DFT results

SnSi2P3 [P1]
functional: r²SCAN+D3(BJ)
mean bond length at the Sn site for 4-fold coordination: 2.539 Å

SnGeSi6 [Pm]
functional: r²SCAN
mean bond length at the Sn site for 4-fold coordination: 2.551 Å
mean bond length at the Ge site for 4-fold coordination: 2.452 Å